First-principles data

AcPtI, two-dimensional structure by LDA -> E_vac − E_VBM 4.96 eV
CdHg2S3 in Cmc21, (100) surface, 12.4 Å film by HSE -> electron affinity (EA) 3.86 eV
ordered BeGeP₀.₅As₁.₅ in C2 by r2SCAN+D3(BJ)-ATM (remark: doubtful: it includes the strain energy of another functional's geometry) -> E_f -0.26 eV per atom
CeNi₂As₂ (100) in P4/nmm, slab thickness = 6.3 Å by r²SCAN -> average nearest-neighbor distance ⟨dNN⟩ 2.450 Å, vertical distance between the film's topmost and bottommost nuclei 4.799 Å, smallest interatomic separation 2.273 Å
MnB₄ in Pnnm by mBEEF -> calculated energy gap 0.00 eV
SrPd₂GeP in I4mm, Pt_Pd, 1-in-10 replacement by GGA-PBEsol -> electronic DOS in a window of about ±0.4 eV centered on the Fermi energy 0.490 states/eV per atom
ZnInPS (11-20) in R3m, slab thickness = 12.0 Å by LDA -> electron affinity (EA) 4.30 eV
K₂PdTe₂ (100) in Immm, slab thickness = 12.0 Å by PET-OMat-S (machine-learned potential) -> surface energy γ 0.51 J/m^2
In₂SnBi₂ in C2/m, Mg_In (2-fold site), 1-in-12 replacement by r²SCAN -> substitution energy -0.23 eV
Hf₄AuZnN₂ (11-20) in P-6m2, slab thickness = 6.4 Å by r²SCAN -> average nearest-neighbor distance ⟨dNN⟩ 2.258 Å, vertical distance between the film's topmost and bottommost nuclei 5.276 Å, smallest interatomic separation 2.057 Å
CaAgAsO4 in Cmcm by HSE -> calculated largest energy gap near the Fermi level 3.115 eV, calculated energy of the lowest unoccupied state relative to the highest occupied state 3.115 eV
CsKTaBr₄I₂ in I-4m2 by TM -> electronic DOS in a window of about ±0.4 eV centered on the Fermi energy 0.720 states/eV per atom
TiNb₃C₂P₂ in P3m1, S_P (next to 3 Nb and 3 Ti), 1-in-8 replacement by GGA-PBEsol -> electronic DOS in a window of about ±0.4 eV centered on the Fermi energy 0.306 states/eV per atom
Rb2Ga2As2O in C2/m by GGA-PBEsol (remark: doubtful) -> reciprocal of the direction-averaged inverse hole effective mass 0.342 m0
Ca₃N₂ (11-20) in P-3m1, slab thickness = 5.8 Å by HSE -> calculated energy gap 1.26 eV; vs expt.: bulk Ca3N2 (α, anti-bixbyite, Ia-3): band gap = 1.55 eV
Ca₃Cu₂O₄Br₂ in I4/mmm, Caᵢ×, 33-atom supercell, referenced to the pure elements by r2SCAN+D3(BJ) -> formation energy E_f -0.26 eV
4H-SiC, Sn_C (site 2 of 2), 1-in-36 replacement by r²SCAN -> a 3.110 Å, unit cell dimension c 10.19 Å, average bond length at the dopant site (4 nearest neighbors) 2.282 Å, volume change per atom 3.268 %
FePtNi2 in I-4m2 by MACE-MPA-0 (machine-learned potential) -> E_f -0.17 eV per atom
Mg3In2Ge3N8 in P-4, Na substituting for Mg (site 1 of 2), 1 in 6 by r²SCAN -> total magnetization of the cell 1 μ_B, maximum local spin moment 0.392 μ_B
K₃Ag₃SbAs in R3m by HSE -> calculated density 4.358 g cm⁻³, average nearest-neighbor distance ⟨dNN⟩ 2.966 Å, a 6.164 Å, unit cell dimension c 22.15 Å, mean separation ⟨d⟩ between antimony and its 3 closest neighbors 2.714 Å, mean separation ⟨d⟩ between arsenic and its 3 closest neighbors 2.562 Å
PbCd4SeTe4 in Fmmm by GGA-PBEsol -> atomic volume 27.3 Å³ per atom
ordered Ta₀.₅Nb₀.₅Ru₃ in I4/mmm, V_Nb×, 32 atoms per supercell by r²SCAN -> average outward movement of the atoms coordinating the defect site -0.104 Å, maximum host-atom displacement 0.166 Å
HBiSe₂O₆ in Cmc2₁, two-dimensional structure, 3-layer slab by PBEsol+D3(BJ) (remark: doubtful) -> electron affinity (EA) 2.96 eV
Sr2PdZn3Ga4 in C222 by GGA-PBEsol -> electronic DOS in a window of about ±0.4 eV centered on the Fermi energy 0.421 states/eV per atom
AlSiP3 in Pnma, (100) surface, 5.9 Å film by HSEsol (remark: doubtful: the cells may differ in a second way, such as a distortion that only some of them made, so their differences needn't come from the stated change) -> calculated smallest valence-to-conduction band gap at the same k-point 1.931 eV
MoCu₃Se₄ in P-43m, Se_Mo×, 32 atoms per supercell by vdW-DF3-opt1 -> electronic DOS in a window of about ±0.4 eV centered on the Fermi energy 0.651 states/eV per atom
Mg2FeGa3 in P63/mmc by MACE-MPA-0 (machine-learned potential) -> atomic volume 16.4 Å³ per atom
Pt₂ZnSi₂ (110) in C2/m, slab thickness = 8.2 Å by PET-OMat-S (machine-learned potential) -> surface energy γ 1.18 J/m^2
Bi3Te4, I substituting for Te (6-fold site) in a sheet, 25% I by MS1 (remark: doubtful) -> electronic DOS in a window of about ±0.4 eV centered on the Fermi energy 0.555 states/eV per atom
KAlS₂ (001) in C2/c, slab thickness = 7.6 Å by HSE -> average nearest-neighbor distance ⟨dNN⟩ 2.434 Å, vertical distance between the film's topmost and bottommost nuclei 6.372 Å, smallest interatomic separation 2.089 Å
Ru3CuAl6 in C2 by HISS -> electronic DOS in a window of about ±0.4 eV centered on the Fermi energy 0.236 states/eV per atom
Ti₄NbN₄ (100) in I4/m, slab thickness = 6.7 Å by r2SCAN+rVV10 -> electronic DOS in a window of about ±0.2 eV centered on the Fermi energy 0.607 states/eV per atom